Computed values

According to DFT-HSE06, a (100) thin film of InZnZr2 (approximately 11 Å in thickness, {110}-oriented in the parent tetragonal frame, cadmium in place of the outermost indium) has a work function of 3.89 eV. According to DFT-r2SCAN, the (100) surface of Ca2IrPdZn (Imm2) (4.2 Å film) has a work function of 3.25 eV. At the DFT-PBEsol level, the (1 0 0) LaTeSe2O surface (#129) (4.1 Å thick) shows a work function of 3.82 eV. At the PBEsol+SOC level, the (110) surface of IrRhCoAl3 (P4mm) (4.2 Å film) shows a work function of 4.87 eV. At the DFT-HSE06 level, the (11-20) surface of Sc3Sb2S (P-3m1) (7.8 Å film) shows a work function of 3.86 eV. According to DFT (LDA), a two-dimensional (2D) nanosheet of Sn2VSe6 (#12) (1L) has a work function of 5.73 eV. According to r²SCAN+rVV10, the (10-11) surface of PdNi2 (P-3m1) (8.8 Å film) has a work function of 4.69 eV. According to DFT-r2SCAN, a (100) thin film of PtNb (about 9 Å thick, with vanadium in place of the outermost niobium) (remark: doubtful) has a work function of 4.45 eV. According to HSE12s, the (11-20) ordered InAs0.2Sb0.8 surface (#166) (4.2 Å thick) has a work function of 4.62 eV. According to r²SCAN+SOC, the (100) surface of LaRhSi2 (P21/m) (8.8 Å film) has a work function of 2.74 eV. At the DFT-PBEsol level, the (110) surface of CrMoAs2 (Pmc21) (8.7 Å film) (remark: doubtful) shows a work function of 4.86 eV. According to mBEEF, the (1 1 0) GaCuY2 surface (#225) (9.9 Å thick) has a work function of 3.56 eV. According to DFT-r2SCAN, the (1 1 0) Ru4TaTi3 surface (#123) (8.7 Å thick) has a work function of 4.61 eV. At the DFT-PBEsol level, a Bi_{Ge} center in a sheet of AlGeTe3 (site fraction 1/4) (remark: doubtful) shows a work function of 5.13 eV. At the r²SCAN+SOC level, the (0 1 0) Ag2AuPt surface (#12) (8.5 Å thick) shows a work function of 4.60 eV. At the DFT-HSE06 level, the (1 1 0) TaHfC2 surface (#129) (11.3 Å thick) shows a work function of 3.41 eV. According to DFT-r2SCAN, the (1 0 1) IrTa4 surface (#87) (9.0 Å thick) has a work function of 3.57 eV. According to DFT-HSE06, the (10-11) surface of Ni2CuSn4 (R-3m) (3.6 Å film) (remark: doubtful) has a work function of 4.31 eV. At the WC level, the (010) surface of BaFeN3 (C2/m) (4.4 Å film) shows a work function of 2.00 eV. According to DFT-r2SCAN, the (1 0 0) PdRh2La2 surface (#71) (4.6 Å thick) has a work function of 2.97 eV. At the rVV10 level, a two-dimensional (2D) nanosheet of ruthenium monosulfide (#129) (1L) shows a work function of 4.83 eV. At the HISS level, the (1 0 1) Sn4NiPd surface (#123) (11.0 Å thick) shows a work function of 4.45 eV. At the DFT-r2SCAN level, the (1 0 0) Sn2InNi2 surface (#59) (8.8 Å thick) shows a work function of 4.45 eV. According to DFT-HSE06, the (0 0 1) Ga2Ru surface (#70) (6.5 Å thick) has a work function of 4.35 eV. At the r²SCAN+rVV10 level, the (1 0 0) NiNb2Ge2 surface (#12) (17.1 Å thick) shows a work function of 4.32 eV. According to DFT (LDA), the (1 0 0) Al2ZnPtCa surface (#107) (8.2 Å thick) has a work function of 3.67 eV. According to DFT-HSE06, the (11-20) surface of HfTaCN (P3m1) (9.3 Å film) has a work function of 3.88 eV. At the HSEsol level, a Pb_{In} center in a sheet of InSbSe3 (25% Pb substitution) (remark: doubtful) shows a work function of 5.48 eV. According to optB88-vdW, the (1 0 0) In2ZnAg4 surface (#12) (11.6 Å thick) has a work function of 4.17 eV. At the BEEF-vdW level, the (10-10) surface of MgCu5 (R32) (7.8 Å film) shows a work function of 4.22 eV. According to DFT-PBEsol, the (1 1 0) AgCa5 surface (#123) (10.6 Å thick) has a work function of 2.83 eV. At the DFT-PBEsol level, a (0001) film of Au3Sb2 (about 8 Å thick, with Ni for the outermost Au) shows a work function of 4.41 eV.